{"compound": "Pb4CdTe5", "space_group": "I4/mmm", "method": "MACE-MPA-0 (machine-learned potential)", "remark": "without LO-TO splitting", "highest-frequency Γ mode without LO–TO splitting [cm^-1]": 129}
{"compound": "Sr2CdSb2", "space_group": "Cmc21", "system": "+1% uniaxial strain along [001], other dimensions held", "method": "hybrid DFT (HSE06)", "calculated band gap [eV]": 1.26}
{"compound": "In3Ga3PAs5", "space_group": "Pmm2, orthorhombic", "method": "DFT (r2SCAN)", "calculated band gap [eV]": 0.43}
{"compound": "Sr2CuInO3Se", "space_group": "P4/nmm, tetragonal", "method": "MACE-MPA-0 (machine-learned potential)", "wavenumber of the lowest-lying optical phonon at the Brillouin zone centre (negative if imaginary) [cm^-1]": -80.00}
{"compound": "K3ClBr2", "space_group": "P-3m1", "method": "rSCAN", "calculated minimum direct band gap [eV]": 5.092}
{"compound": "In2PAs", "space_group": "P3m1", "system": "+2.4% biaxial strain in the (0001) plane, other dimensions held", "method": "DFT (PBEsol)", "wavenumber of the lowest-lying optical phonon at the Brillouin zone centre (negative if imaginary) [cm^-1]": 37.48}
{"compound": "LaPt2Zn3", "space_group": "P6/mmm", "method": "DFT (LDA)", "formation energy from the elements [eV atom⁻¹]": -0.70}
{"compound": "CrIrTe", "space_group": "Cmcm", "method": "r2SCAN+D3(BJ)", "a-axis length [Å]": 3.765, "b [Å]": 16.52, "c-axis length [Å]": 3.841, "ρ [g/cm³]": 10.34, "mean nearest-neighbour distance [Å]": 2.483, "minimum first-shell coordination distance d_min of Te [Å]": 2.632}
{"compound": "Nb4CN3", "space_group": "P-3m1", "method": "HISS", "D(E) averaged from about 0.2 eV below to about 0.2 eV above EF [states/eV per atom]": 0.191}
{"compound": "CoTeI", "space_group": "Pmmn, orthorhombic", "system": "under uniaxial strain of +1.6% in the [100] direction", "method": "r2SCAN+rVV10", "D(E) averaged from about 0.2 eV below to about 0.2 eV above EF [states/eV per atom]": 0.336, "strain energy [meV atom⁻¹]": 2.419, "stress along the uniaxial loading direction (positive for tension) [GPa]": 1.862}
{"compound": "AgCuCdSnSe3S", "space_group": "P1, triclinic", "method": "DFT (PBEsol)", "shear modulus (VRH average) [GPa]": 17.96, "Hill Young's modulus EH [GPa]": 48.97, "highest Γ-point phonon frequency of the simulation cell [cm^-1]": 294.0, "mixing enthalpy with respect to I-4 AgCuCdSnSe4 and I-4 AgCuCdSnS4 [meV atom⁻¹]": 1.164, "Poisson's ratio (Voigt–Reuss–Hill average)": 0.363, "longitudinal acoustic velocity (polycrystalline average) [km s⁻¹]": 3.845}
{"compound": "YPt5", "space_group": "F-43m, cubic", "method": "optPBE-vdW", "D(E) averaged from about 0.2 eV below to about 0.2 eV above EF [states/eV per atom]": 0.929}
{"compound": "Ag5Sn", "space_group": "P-62m, hexagonal", "system": "biaxial ε∥ = -1%, (0001) plane", "method": "DFT (r2SCAN)", "D(E) averaged from about 0.2 eV below to about 0.2 eV above EF [states/eV per atom]": 0.302, "strain energy [meV atom⁻¹]": 1.953, "direction-averaged in-plane stress σip (positive for tension) [GPa]": -1.879}
{"compound": "TaWV2S8", "space_group": "Pmm2, orthorhombic", "system": "+2.4% (010) biaxial strain, out-of-plane dimension fixed", "method": "HSE06+D3(BJ)", "net magnetization [μB/atom]": 0.24}
{"compound": "InAlP2", "space_group": "P3m1", "system": "+3% biaxial strain in the (0001) plane", "method": "DFT (r2SCAN)", "strain energy [meV atom⁻¹]": 20.95, "direction-averaged in-plane stress σip (positive for tension) [GPa]": 4.671}
{"compound": "TiTe2", "space_group": "P63mc", "method": "rVV10", "remark": "without LO-TO splitting", "highest-frequency Γ mode without LO–TO splitting [cm^-1]": 259}